{"formula": "Pt2SnSb(21-30) surface", "sg": "No. 187", "xc": "DFT-r2SCAN", "surface energy per unit area [J m⁻²]": 0.9}
{"formula": "Ho3Pt2(001) surface", "sg": "No. 12", "xc": "DFT-r2SCAN", "surface energy per unit area [J m⁻²]": 0.8}
{"formula": "WPt4(121) surface", "sg": "No. 87", "xc": "DFT-r2SCAN", "surface energy per unit area [J m⁻²]": 2.0}
{"formula": "YF3", "sg": "P-3c1", "case": "(10-11) surface", "xc": "DFT-r2SCAN", "surface energy per unit area [J m⁻²]": 0.8}